Q: What does Boltzmann equation in r²SCAN+rVV10, with Sn's mass set to 28.1 give for Al2Sn4O10(O2) in P-1 (temperature: 300, grain: 20, mass of: Sn, mass: 28.1)?
A: The average lattice thermal conductivity at 300 K for a grain size of 20 nm (BTE, r2SCAN, atomic mass of one element modified) is 2.86 W/(m K).

Task: estimate the Boltzmann equation in r²SCAN, with Zn's mass set to 9 result for tetragonal ZnBeO2 in I-42d, No. 122 (temperature: 300, grain: 20, mass of: Zn, mass: 9.0).
Answer: average lattice thermal conductivity at 300 K for a grain size of 20 nm (BTE, r2SCAN, atomic mass of one element modified) 19.09 W/(m K)

Task: estimate the Boltzmann equation in r²SCAN+rVV10, with Al's mass set to 69.7 result for triclinic Al2Ge4O10(O2) in P-1, No. 2 (temperature: 300, grain: 20, mass of: Al, mass: 69.7).
Answer: average lattice thermal conductivity at 300 K for a grain size of 20 nm (BTE, r2SCAN, atomic mass of one element modified) 4.60 W/(m K)

Q: What does Boltzmann equation in r²SCAN, with Mg's mass set to 40.1 give for ilmenite-type MgSnO3 (temperature: 300, grain: 20, mass of: Mg, mass: 40.1)?
A: The average lattice thermal conductivity at 300 K for a grain size of 20 nm (BTE, r2SCAN, atomic mass of one element modified) is 3.79 W/(m K).

Task: estimate the Boltzmann equation in r²SCAN+rVV10, with Nb's mass set to 121.8 result for ilmenite-type NaNbO3 (temperature: 300, grain: 20, mass of: Nb, mass: 121.8).
Answer: average lattice thermal conductivity at 300 K for a grain size of 20 nm (BTE, r2SCAN, atomic mass of one element modified) 2.62 W/(m K)

Task: estimate the Boltzmann equation in r²SCAN+rVV10, with S's mass set to 48.9 result for tetragonal ordered BeSe0.75S0.25 in P-4m2, No. 115 (temperature: 300, grain: 20, mass of: S, mass: 48.9).
Answer: average lattice thermal conductivity at 300 K for a grain size of 20 nm (BTE, r2SCAN, atomic mass of one element modified) 10.13 W/(m K)

Q: What does Boltzmann equation in r²SCAN, with V's mass set to 180.9 give for orthorhombic Zn2VN3 in Cmc2_1, No. 36 (temperature: 300, grain: 20, mass of: V, mass: 180.9)?
A: The average lattice thermal conductivity at 300 K for a grain size of 20 nm (BTE, r2SCAN, atomic mass of one element modified) is 7.11 W/(m K).

Task: estimate the Boltzmann equation in r²SCAN, with Zn's mass set to 24.3 result for orthorhombic Zn3MoN4 in Pmn2_1, No. 31 (temperature: 300, grain: 20, mass of: Zn, mass: 24.3).
Answer: average lattice thermal conductivity at 300 K for a grain size of 20 nm (BTE, r2SCAN, atomic mass of one element modified) 6.25 W/(m K)